Simulation summary

1. RhTh₄Te₂Se [P2/m, no. 10]: r2SCAN+rVV10 density of states at the Fermi level with spin-orbit coupling 0.63 per eV per atom
2. Al₃TiN₄ [Pm-3m, no. 221]: r²SCAN density of electronic states at εF 0.17 per eV per atom